DFT results

Compound	Space group	System	Theory	Remark	Configurational energy (Fm-3m ordering taken as zero) [meV per atom]
tetragonal CrPt₆Cu	P4/mmm	P4/mmm configuration, 33% heteroatomic pairs	BEEF-vdW	doubtful: it includes the strain energy of another functional's geometry	-15.71
Ba2InBiO6	P4/mmm	P4/mmm order with 33% unlike pairs	MS0	-	25.51
cubic NbWMn₂	Pm-3m	-	DFT-LDA	doubtful: it includes the strain energy of another functional's geometry	5.749
tetragonal K₂HfTaO₆	P4/mmm	P4/mmm configuration, 67% heteroatomic pairs	PET-OMAD-S (machine-learned potential)	-	7.918
MgNi2Ga	P4/mmm	-	GGA-PBEsol	doubtful	8.226
tetragonal ScCu₂Zn	P4/mmm	P4/mmm configuration, 67% heteroatomic pairs	PET-OMAD-S (machine-learned potential)	-	154.4
tetragonal NbRu₂Al	P4/mmm	P4/mmm configuration, 33% heteroatomic pairs	PET-OMat-S (machine-learned potential)	-	65.94
cubic Sr₂HgSn	Pm-3m	-	GGA-PBEsol	doubtful	63.56
tetragonal Pb₂HfTiO₆	P4/mmm	P4/mmm configuration, 67% heteroatomic pairs	PET-MAD-S 1.6 (machine-learned potential)	-	11.43
Ba2YAuO6	P4/mmm	P4/mmm order with 33% unlike pairs	DFT-LDA	doubtful: it includes the strain energy of another functional's geometry	158.9
tetragonal Ir₂ZnAl	P4/mmm	-	GGA-PBEsol	-	15.36
tetragonal HfAgF₆	P4/mmm	P4/mmm configuration, 67% heteroatomic pairs	r²SCAN	doubtful: it includes the strain energy of another functional's geometry	-33.56
Cs2AgBiCl6	P4/mmm	P4/mmm order with 33% unlike pairs	optB88-vdW	doubtful: it includes the strain energy of another functional's geometry	63.14
ZrPt2In	P42/mmc	-	r2SCAN+SOC	doubtful: it includes the strain energy of another functional's geometry	114.0
tetragonal Rh₂AgGe	P4/mmm	P4/mmm configuration, 67% heteroatomic pairs	SCAN+rVV10	doubtful: it includes the strain energy of another functional's geometry	79.70
RhPdIn2	P4/mmm	P4/mmm order with 67% unlike pairs	HSE	doubtful: it includes the strain energy of another functional's geometry	-21.01